Computed values

Calculations on tetragonal Cs2LiYSb2 (P-4m2) with r2SCAN yield a formation energy of -0.9 eV per atom. With PBE, we obtain for Sr3InO (Pm-3m) a formation energy of -1.3 eV per atom. With r²SCAN+U, we obtain for cubic BaMnF3 (Pm-3m) a formation energy of -2.8 eV per atom. With PBE, we obtain for FeCoB4 (P21/m) a formation energy of -0.2 eV per atom. With r²SCAN+rVV10, we obtain for CoZnGa2 (P42/mnm) a formation energy of -0.2 eV per atom. With r²SCAN+rVV10, we obtain for alpha-iron(III) oxide a formation energy of -1.7 eV per atom. Experimentally, it has a formation enthalpy of -824.2 kJ/mol, or -1.708 eV/atom (haematite, 298.15 K). Calculations on tetragonal SrMn2Bi2 (I4/mmm) with r²SCAN+rVV10 yield a formation energy of -0.5 eV per atom. Calculations on triclinic Co2F7 (P-1) with r²SCAN+U yield a formation energy of -1.9 eV per atom. Calculations on cubic U4BN3 (Pm-3m) with r2SCAN yield a formation energy of -1.1 eV per atom. Calculations on trigonal Na2Pb2Ge2O7 (P-3) with r2SCAN yield a formation energy of -1.7 eV per atom. Calculations on tetragonal Sr2TaSbO6 (I4/m) with r2SCAN yield a formation energy of -2.7 eV per atom. With PBE, we obtain for MgAgAs-type HoPdSb a formation energy of -1.1 eV per atom. Calculations on tetragonal FeRh8 (I4/mmm) with r2SCAN yield a formation energy of 0.0 eV per atom. Calculations on orthorhombic Li2CrCl4 (Cmmm) with r²SCAN+U yield a formation energy of -1.7 eV per atom. Calculations on GdIrPt (Imma) with r2SCAN yield a formation energy of -1.0 eV per atom. Calculations on trigonal Mg3Cd3Bi4 (P3m1) with r2SCAN yield a formation energy of -0.1 eV per atom.